Simulation summary

Li₄FeW₂SbO₁₂ (P1) by r2SCAN+U => electrons per atom (filled shells, Sb 5p) 1.0, band centre from the valence band top (filled shells, Sb 5p) -5.53 eV, electrons per atom (filled shells, O 2p) 5.0, band centre from the valence band top (filled shells, O 2p) -2.65 eV
Na3NiSiO4(CO3) (P21/m) by r2SCAN+U => electrons per atom (filled shells, O 2p) 5.0, band centre from the valence band top (filled shells, O 2p) -2.88 eV
BaCo2In9 (P6/mmm) by r2SCAN => electrons per atom (filled shells, Ba 5p) 6.0, band centre from the Fermi level (filled shells, Ba 5p) -14.65 eV, electrons per atom (filled shells, Co 3d) 8.1, band centre from the Fermi level (filled shells, Co 3d) -1.49 eV, electrons per atom (filled shells, In 5s) 1.1, band centre from the Fermi level (filled shells, In 5s) -5.60 eV
AgHf2TeO8 (Cmmm) by r2SCAN => electrons per atom (filled shells, Te 5p) 1.2, band centre from the valence band top (filled shells, Te 5p) -6.59 eV, electrons per atom (filled shells, O 2p) 5.0, band centre from the valence band top (filled shells, O 2p) -3.39 eV
C₈H₂₄Cl₂CuN₄O₈ (P1̄) by r2SCAN+rVV10 => electrons per atom (filled shells, N 2p) 3.6, band centre from the valence band top (filled shells, N 2p) -5.80 eV, electrons per atom (filled shells, H 1s) 0.6, band centre from the valence band top (filled shells, H 1s) -5.93 eV, electrons per atom (filled shells, Cu 3d) 9.4, band centre from the valence band top (filled shells, Cu 3d) -2.32 eV
Sr₃Ag₂Al₉ (Immm) by r2SCAN => electrons per atom (filled shells, Ag 4d) 9.8, band centre from the Fermi level (filled shells, Ag 4d) -5.54 eV, electrons per atom (filled shells, Al 3p) 2.5, band centre from the Fermi level (filled shells, Al 3p) -2.71 eV
Ti₄InPN₂ (P6̄m2) by r2SCAN => electrons per atom (filled shells, P 3p) 3.7, band centre from the Fermi level (filled shells, P 3p) -3.90 eV, electrons per atom (filled shells, N 2p) 4.1, band centre from the Fermi level (filled shells, N 2p) -5.58 eV
Hf2Ti5In5 (C2/m) by r2SCAN => electrons per atom (filled shells, Hf 5d) 3.2, band centre from the Fermi level (filled shells, Hf 5d) -1.72 eV, electrons per atom (filled shells, Ti 3d) 2.9, band centre from the Fermi level (filled shells, Ti 3d) -1.16 eV, electrons per atom (filled shells, In 5s) 1.1, band centre from the Fermi level (filled shells, In 5s) -6.10 eV
inverse Heusler Mn₂CoSi (F4̄3m) by r2SCAN => electrons per atom (filled shells, Mn 3d) 5.9, band centre from the Fermi level (filled shells, Mn 3d) -2.78 eV, electrons per atom (filled shells, Co 3d) 7.9, band centre from the Fermi level (filled shells, Co 3d) -2.70 eV, electrons per atom (filled shells, Si 3p) 3.2, band centre from the Fermi level (filled shells, Si 3p) -4.90 eV
Ag2ZnAl3 (P63/mmc) by r2SCAN => electrons per atom (filled shells, Ag 4d) 9.8, band centre from the Fermi level (filled shells, Ag 4d) -5.79 eV, electrons per atom (filled shells, Zn 3d) 9.9, band centre from the Fermi level (filled shells, Zn 3d) -7.98 eV, electrons per atom (filled shells, Al 3p) 2.5, band centre from the Fermi level (filled shells, Al 3p) -4.20 eV
FeTaSe₃ (Cmc2₁) by r2SCAN+rVV10 => electrons per atom (filled shells, Fe 3d) 6.5, band centre from the Fermi level (filled shells, Fe 3d) -2.78 eV, electrons per atom (filled shells, Ta 5d) 3.9, electrons per atom (filled shells, Se 4p) 4.5, band centre from the Fermi level (filled shells, Se 4p) -3.33 eV
Nb2Fe3Ge (P63/mmc) by r2SCAN => electrons per atom (filled shells, Ge 4p) 3.2, band centre from the Fermi level (filled shells, Ge 4p) -4.12 eV
Mg5Ag2Ga2 (C2/m) by r2SCAN => electrons per atom (filled shells, Ag 4d) 9.9, band centre from the Fermi level (filled shells, Ag 4d) -5.53 eV, electrons per atom (filled shells, Ga 4s) 1.4, band centre from the Fermi level (filled shells, Ga 4s) -6.73 eV, electrons per atom (filled shells, Ga 4p) 3.1, band centre from the Fermi level (filled shells, Ga 4p) -3.15 eV
Cs₂Rb₂P₂O₇ (C2/m) by r2SCAN => electrons per atom (filled shells, Cs 5p) 5.9, band centre from the valence band top (filled shells, Cs 5p) -6.50 eV, electrons per atom (filled shells, Rb 4p) 6.0, band centre from the valence band top (filled shells, Rb 4p) -9.36 eV, electrons per atom (filled shells, P 3p) 1.1, band centre from the valence band top (filled shells, P 3p) -4.69 eV
VNi₁₂Cu₃ (P4/mmm) by r2SCAN => electrons per atom (filled shells, V 3d) 3.9, band centre from the Fermi level (filled shells, V 3d) -2.79 eV, electrons per atom (filled shells, Ni 3d) 8.8, band centre from the Fermi level (filled shells, Ni 3d) -2.05 eV, electrons per atom (filled shells, Cu 3d) 9.7, band centre from the Fermi level (filled shells, Cu 3d) -3.00 eV
Sc₅Sn₂Si₂ (Cmce) by r2SCAN => electrons per atom (filled shells, Sc 3d) 1.9, band centre from the Fermi level (filled shells, Sc 3d) -1.64 eV, electrons per atom (filled shells, Sn 5s) 1.5, band centre from the Fermi level (filled shells, Sn 5s) -7.39 eV, electrons per atom (filled shells, Sn 5p) 3.3, band centre from the Fermi level (filled shells, Sn 5p) -2.02 eV
CaIn₃Sn (Cmcm) by r2SCAN => electrons per atom (filled shells, Sn 5p) 3.0, band centre from the Fermi level (filled shells, Sn 5p) -2.55 eV
Cs₆HI₃Cl₂ (C2/m) by r2SCAN+rVV10 => electrons per atom (filled shells, Cl 3p) 5.8, band centre from the valence band top (filled shells, Cl 3p) -2.43 eV
K₂CoNpO₆ (I4/mmm) by r2SCAN+U => electrons per atom (filled shells, Np 5f) 3.6, band centre from the valence band top (filled shells, Np 5f) -1.87 eV, electrons per atom (filled shells, O 2p) 4.7, band centre from the valence band top (filled shells, O 2p) -2.62 eV
Fe₂Pt (C2/m) by r2SCAN => electrons per atom (filled shells, Fe 3d) 6.6, band centre from the Fermi level (filled shells, Fe 3d) -3.05 eV, electrons per atom (filled shells, Pt 5d) 9.1, band centre from the Fermi level (filled shells, Pt 5d) -3.90 eV
YAuGa₂ (Cmcm) by r2SCAN => electrons per atom (filled shells, Y 4d) 2.2, band centre from the Fermi level (filled shells, Y 4d) -2.92 eV, electrons per atom (filled shells, Au 5d) 9.5, band centre from the Fermi level (filled shells, Au 5d) -5.63 eV, electrons per atom (filled shells, Ga 4s) 1.1, band centre from the Fermi level (filled shells, Ga 4s) -7.14 eV
Be₂SnGeP₄ (I4̄) by r2SCAN => electrons per atom (filled shells, P 3p) 3.6, band centre from the valence band top (filled shells, P 3p) -3.18 eV
Sc₃As₂Te (I4/mmm) by r2SCAN => electrons per atom (filled shells, Te 5s) 1.7, band centre from the Fermi level (filled shells, Te 5s) -12.93 eV, electrons per atom (filled shells, Te 5p) 4.6, band centre from the Fermi level (filled shells, Te 5p) -4.55 eV
TbZnSn (P6₃/mmc) by r2SCAN => electrons per atom (filled shells, Tb 5d) 2.4, band centre from the Fermi level (filled shells, Tb 5d) -2.52 eV, electrons per atom (filled shells, Zn 3d) 9.9, band centre from the Fermi level (filled shells, Zn 3d) -7.91 eV, electrons per atom (filled shells, Sn 5s) 1.4, band centre from the Fermi level (filled shells, Sn 5s) -8.01 eV